First-principles data

compound  space group  method  site moments (Mn) [μB]  site moments (U) [μB]
cubic UMnRa₂O₆  Fm3̄m, no. 225  r²SCAN+U  4.23  0.19